First-principles data

When CH₃ on Si(111) whose top Si atoms each carry one H (coverage 0.87 per nm², reacted: CH4 (with H from the surface, unbound)) is calculated with r²SCAN+rVV10 (remark: not checked against measurements; other products may be lower), the reactive adsorption energy from the gas (negative if exothermic) is -1.28 eV.